First-principles data

Compound & Case & Functional & Remark & NQCC C_Q for ¹⁷O [MHz] & Quadrupolar asymmetry parameter η$_Q$ \\
\hline
amorphous InGaZnO4 of low density (5.24 g/cm³) & O atom (bonded to 1 In and 2 Ga; 3.16 Å from the defect) at an O vacancy (charge +2; the missing O was bonded to 2 Ga and 1 Zn; nearest metals Ga at 2.2 Å, Zn at 2.3 Å, Ga at 2.6 Å, Zn at 3.0 Å and Ga at 3.3 Å) & r2SCAN & such values missed their lab check; a learned potential made the glass; the structure isn't a minimum in HSE06; includes a lasting rearrangement of the glass & 6.43 & 0.86 \\